{"formula": "Mg2Sc2AlGaO8", "sg": "Pm", "xc": "DFT-PBEsol", "remark": "doubtful", "direction-averaged hole mass mh (harmonic mean) [m_e]": 2.215}
{"formula": "monoclinic SnGe2N4", "sg": "P2_1/m", "xc": "DFT (LDA)", "remark": "doubtful", "direction-averaged hole mass mh (harmonic mean) [m_e]": 1.929}
{"formula": "orthorhombic Cu2ClBr", "sg": "Pmc2_1", "xc": "DFT (LDA)", "direction-averaged hole mass mh (harmonic mean) [m_e]": 0.489}
{"formula": "trigonal MoSeTe", "sg": "P-3m1", "case": "2D sheet, 3-layer", "xc": "DFT (LDA)", "direction-averaged hole mass mh (harmonic mean) [m_e]": 0.839}
{"formula": "monoclinic Ge4S3Se5", "sg": "C2", "xc": "DFT-PBE", "remark": "doubtful", "direction-averaged hole mass mh (harmonic mean) [m_e]": 1.685}
{"formula": "orthorhombic WMoO6", "sg": "Pmn2_1", "case": "2D sheet, 2-layer", "xc": "DFT-PBE", "direction-averaged hole mass mh (harmonic mean) [m_e]": 1.198}
{"formula": "orthorhombic Sb4S3Se3", "sg": "Pmn2_1", "case": "2D sheet, layer count 1", "xc": "r2SCAN+D3(BJ)", "direction-averaged hole mass mh (harmonic mean) [m_e]": 0.393}
{"formula": "cubic CdMgAl4O8", "sg": "F-43m", "xc": "DFT (LDA)", "remark": "doubtful", "direction-averaged hole mass mh (harmonic mean) [m_e]": 1.103}
{"formula": "rhombohedral Li4SSe", "sg": "R-3m", "xc": "DFT (LDA)", "direction-averaged hole mass mh (harmonic mean) [m_e]": 0.625}
{"formula": "monoclinic ZrTi3S2O6", "sg": "C2/m", "xc": "r2SCAN+rVV10", "direction-averaged hole mass mh (harmonic mean) [m_e]": 0.473}
{"formula": "orthorhombic BaSrHf2O6", "sg": "Cmcm", "xc": "DFT-r2SCAN", "remark": "doubtful", "direction-averaged hole mass mh (harmonic mean) [m_e]": 1.927}
{"formula": "monoclinic Ca4I5Br3", "sg": "Cm", "xc": "DFT-PBEsol", "remark": "doubtful", "direction-averaged hole mass mh (harmonic mean) [m_e]": 1.124}